At the HSE06 hybrid DFT level, Mo replacing Si (Mo_{Si}) in sinoite (Si2ON2) (remark: a further charge may be stable) shows a lowest stable defect charge state of -4 e.

According to DD-RSH-CAM, vanadium replacing Sb in stibnite Sb2S3 [#62] (at the 4c position, 5 × S at ⟨d⟩ = 2.70 Å) (remark: a charge may not be stable; a further charge may be stable; this method missed its lab check) has a lowest stable defect charge state of -3 e.

According to HSE06 hybrid DFT, K replacing Hf (K_{Hf}) in ordered Hf0.5Zr0.5O2 [#4] (ordered alloy) (remark: a further charge may be stable) has a lowest stable defect charge state of -3 e.

At the r²SCAN+rVV10 with HSE06 band edges level, a Pd interstitial (Pd_{i}) in ordered GeSe0.25S0.75 [#2] (ordered alloy) (remark: a lower state may be missing; a further charge may be stable) shows a lowest stable defect charge state of 0.00 e.

According to DD-RSH-CAM, Pt on Mg's site in Mg3CdTe4 [P-43m] (an ordered alloy) has a lowest stable defect charge state of -2 e.

At the HSE06 hybrid DFT level, Sn replacing Sb (Sn_{Sb}) in ordered AlSb0.5As0.5 [#115] (ordered alloy) (remark: not checked against measurements) shows a lowest stable defect charge state of -1 e.

At the r²SCAN with HSE06 band edges level, a Mo interstitial (Mo_{i}) in ordered In0.25Al0.75P [#215] (ordered alloy) (remark: a lower state may be missing; a further charge may be stable) shows a lowest stable defect charge state of 0.00 e.

According to DD-RSH-CAM, Ir on Al's site in Al4Sb3As [P-43m] (an ordered alloy) (remark: a charge may not be stable) has a lowest stable defect charge state of -2 e.

At the DD-RSH-CAM level, a Pt interstitial (Pt_{i}) in ordered In0.5Al0.5P [#115] (remark: a lower state may be missing; this method missed its lab check) shows a lowest stable defect charge state of 0.00 e.

According to r²SCAN+rVV10 with HSE06 band edges, Re replacing Al (Re_{Al}) in ordered In0.75Al0.25As [#215] (ordered alloy) has a lowest stable defect charge state of 0.00 e.

According to DD-RSH-CAM, interstitial P in zinc-blende CdTe [F-43m] (remark: a lower state may be missing; a further charge may be stable; this method missed its lab check) has a lowest stable defect charge state of -1 e.

According to r²SCAN with HSE06 band edges, Re replacing Si (Re_{Si}) in zircon (ZrSiO4) (remark: a further charge may be stable; the carriers may be the host's own; a charge may not be stable) has a lowest stable defect charge state of -5 e.

According to r²SCAN+rVV10 with HSE06 band edges, a Co interstitial (Co_{i}) in InAs (remark: a lower state may be missing; a further charge may be stable; this method missed its lab check) has a lowest stable defect charge state of 0.00 e.

According to r²SCAN with HSE06 band edges, Sc replacing Ta (Sc_{Ta}) in orthorhombic Ta3N5 (at the 4c position, 6 × N at ⟨d⟩ = 2.08 Å) (remark: a lower state may be missing) has a lowest stable defect charge state of -2 e.